With r2SCAN with spin–orbit coupling, we obtain for mobile electrons in CdSe in Fm-3m, No. 225 (remark: The undoped crystal's own electrons and holes change the coefficient by 10 μV/K or more up to 10¹⁹ per cm³ at 300 K, up to 10²⁰ at 600 K and up to 10²⁰ at 900 K, and the second set's often at heavier doping and lower temperature too. Those values, of which some even have their sign reversed, hang on the overlap, and on giving electrons and holes the same relaxation time. r2SCAN can close a real gap. HSE06 gives these bands a gap of 0.27 eV) a Seebeck coefficient at 600 K and a carrier concentration of 1e+18 cm⁻³ of 21 uV/K, a Seebeck coefficient at 600 K and a carrier concentration of 1e+19 cm⁻³ of 12 uV/K and a Seebeck coefficient at 600 K and a carrier concentration of 1e+20 cm⁻³ of -57 uV/K.
Calculations on free holes in Ba2Mg3F10 in C2/m, No. 12 with r2SCAN with spin–orbit coupling (remark: The holes are so heavy that they may hop rather than move in bands, which the calculation assumes) yield a Seebeck coefficient at 600 K and a carrier concentration of 1e+18 cm⁻³ of 826 uV/K, a Seebeck coefficient at 600 K and a carrier concentration of 1e+19 cm⁻³ of 628 uV/K, a Seebeck coefficient at 600 K and a carrier concentration of 1e+20 cm⁻³ of 430 uV/K and a Seebeck coefficient at 600 K and a carrier concentration of 1e+21 cm⁻³ of 235 uV/K.
Calculations on mobile electrons in 1T-PtS2 in P-3m1, No. 164 with r2SCAN with spin–orbit coupling (remark: The undoped crystal's own electrons and holes change the coefficient by 10 μV/K or more up to 10¹⁹ per cm³ at 900 K, and the second set's often at heavier doping and lower temperature too. Those values hang on the gap, and on giving electrons and holes the same relaxation time. r2SCAN usually makes a gap too narrow. HSE06 gives these bands a gap of 1.29 eV) yield a Seebeck coefficient at 600 K and a carrier concentration of 1e+18 cm⁻³ of -698 uV/K, a Seebeck coefficient at 600 K and a carrier concentration of 1e+19 cm⁻³ of -507 uV/K, a Seebeck coefficient at 600 K and a carrier concentration of 1e+20 cm⁻³ of -318 uV/K and a Seebeck coefficient at 600 K and a carrier concentration of 1e+21 cm⁻³ of -162 uV/K.
With r2SCAN with spin–orbit coupling, we obtain for mobile electrons in CuGePS in R3m, No. 160 (remark: The undoped crystal's own electrons and holes change the coefficient by 10 μV/K or more up to 10¹⁹ per cm³ at 300 K, up to 10²⁰ at 600 K and up to 10²⁰ at 900 K, and the second set's often at heavier doping and lower temperature too. Those values hang on the gap, and on giving electrons and holes the same relaxation time. r2SCAN usually makes a gap too narrow. HSE06 gives these bands a gap of 0.63 eV) a Seebeck coefficient at 600 K and a carrier concentration of 1e+18 cm⁻³ of -80 uV/K, a Seebeck coefficient at 600 K and a carrier concentration of 1e+19 cm⁻³ of -96 uV/K, a Seebeck coefficient at 600 K and a carrier concentration of 1e+20 cm⁻³ of -149 uV/K and a Seebeck coefficient at 600 K and a carrier concentration of 1e+21 cm⁻³ of -72 uV/K.